amorphous In-Ga-Zn oxide (In:Ga:Zn = 3:1:2), Zn atom (bonded to 4 O at 1.95 to 2.08 Å), defect-free, quenched sample 7 by r2SCAN meta-GGA (remark: such values missed their lab check; a learned potential made the glass; the sign means little, as η is near 1) -> ⁶⁷Zn quadrupole coupling constant (C_Q) 12.0 MHz, η_Q 0.98
amorphous indium gallium zinc oxide with an atomic ratio of In:Ga:Zn = 2:1:1, Zn atom (bonded to 5 O; 3.49 Å from the defect) at an O vacancy (charge 0; the missing O was bonded to 3 In and 1 Zn; nearest metals Zn at 1.7 Å, In at 1.8 Å, In at 2.2 Å, In at 2.6 Å and Zn at 3.5 Å) by LAK on r²SCAN geometries (remark: such values missed their lab check; a learned potential made the glass) -> ⁶⁷Zn quadrupole coupling constant (C_Q) 9.7 MHz
a-InGaZnO4 (low density, 4.75 g/cc), Zn atom (bonded to 4 O at 1.92 to 2.10 Å), defect-free, quenched sample 1 by LAK on r²SCAN geometries (remark: such values missed their lab check; a learned potential made the glass) -> ⁶⁷Zn quadrupole coupling constant (C_Q) 23.3 MHz
amorphous In-Ga-Zn oxide (In:Ga:Zn = 1:3:6), Zn atom (bonded to 4 O; 3.39 Å from the defect) at an O vacancy (charge 0; the missing O was bonded to 4 Zn; nearest metals Zn at 1.6 Å, Zn at 1.7 Å, Zn at 1.8 Å, Zn at 1.9 Å and Zn at 2.7 Å) by LAK on r²SCAN geometries (remark: such values missed their lab check; a learned potential made the glass) -> ⁶⁷Zn quadrupole coupling constant (C_Q) 22.7 MHz
amorphous In-Zn oxide (In:Zn = 1:2), Zn atom (bonded to 4 O at 1.91 to 2.08 Å) (the higher in coupling of 2 such), defect-free, quenched sample 2 by LAK on r²SCAN geometries (remark: such values missed their lab check; a learned potential made the glass) -> ⁶⁷Zn quadrupole coupling constant (C_Q) 23.0 MHz
amorphous In-Zn oxide (In:Zn = 1:3), Zn atom (bonded to 4 O at 1.93 to 2.05 Å), defect-free, quenched sample 2 by r²SCAN with semicore states (remark: such values missed their lab check; a learned potential made the glass) -> ⁶⁷Zn quadrupole coupling constant (C_Q) 19.1 MHz
amorphous In-Zn oxide (In:Zn = 1:1), Zn atom (bonded to 3 O; to 4 O without the defect; 1.70 Å from the defect) at an O vacancy (charge 0; the missing O was bonded to 1 In and 3 Zn; nearest metals In at 1.5 Å, Zn at 1.7 Å, Zn at 2.4 Å, Zn at 2.4 Å and In at 3.4 Å) by HSE06 on r²SCAN geometries (remark: such values missed their lab check; a learned potential made the glass) -> ⁶⁷Zn quadrupole coupling constant (C_Q) 13.0 MHz
amorphous indium gallium zinc oxide with an atomic ratio of In:Ga:Zn = 3:1:1, Zn atom (bonded to 3 O; to 4 O without the defect; 2.37 Å from the defect) at an O vacancy holding two H (charge 0; as two H on metals; the missing O was bonded to 2 In and 2 Zn; nearest metals Zn at 1.9 Å, In at 2.2 Å, Zn at 2.5 Å, In at 2.5 Å and Zn at 3.0 Å) by LAK on r²SCAN geometries (remark: such values missed their lab check; a learned potential made the glass) -> ⁶⁷Zn quadrupole coupling constant (C_Q) 52.1 MHz
amorphous gallium-zinc oxide (1:5 Ga:Zn), Zn atom (with a share of the trapped electrons; neighbours O at 1.95, 2.09 and 2.10 Å; nearest metal Zn at 2.46 Å; 3.05 Å from the defect) at interstitial H (charge -1; as a hydroxyl; nearest metals Zn at 2.5 Å, Zn at 2.6 Å, Zn at 2.7 Å, Zn at 3.0 Å and Zn at 3.0 Å) by HSE06 on r²SCAN geometries (remark: such values missed their lab check; a learned potential made the glass; it may ionize in a larger cell; metals trap two of the electrons, and in HSE06 such forms are almost never as stable as charge +1) -> ⁶⁷Zn quadrupole coupling constant (C_Q) -17.4 MHz, η_Q 0.77
amorphous indium-zinc oxide (1:5 In:Zn), Zn atom (bonded to 3 O and 1 H; to 4 O without the defect; 1.98 Å from the defect) at an O vacancy holding two H (charge 0; as two H on metals; the missing O was bonded to 1 In and 3 Zn; nearest metals Zn at 2.0 Å, Zn at 2.1 Å, In at 2.4 Å, Zn at 2.6 Å and Zn at 2.6 Å) by r2SCAN meta-GGA (remark: such values missed their lab check; a learned potential made the glass) -> ⁶⁷Zn quadrupole coupling constant (C_Q) 40.3 MHz, η_Q 0.50
amorphous indium gallium zinc oxide with an atomic ratio of In:Ga:Zn = 10:1:1, Zn atom (bonded to 4 O; 3.18 Å from the defect) at an O vacancy (charge +2; the missing O was bonded to 3 In; nearest metals In at 2.4 Å, In at 2.6 Å, In at 2.9 Å, In at 2.9 Å and Zn at 3.2 Å) by HSE06 on r²SCAN geometries (remark: such values missed their lab check; a learned potential made the glass) -> ⁶⁷Zn quadrupole coupling constant (C_Q) -22.1 MHz
amorphous indium gallium zinc oxide with an atomic ratio of In:Ga:Zn = 4:2:3, Zn atom (bonded to 4 O; 3.89 Å from the defect) at an O vacancy (charge 0; the missing O was bonded to 3 In and 1 Zn; nearest metals In at 1.8 Å, Zn at 1.8 Å, In at 2.5 Å, In at 3.1 Å and Zn at 3.6 Å) by HSE06 on r²SCAN geometries (remark: such values missed their lab check; a learned potential made the glass) -> ⁶⁷Zn quadrupole coupling constant (C_Q) 33.8 MHz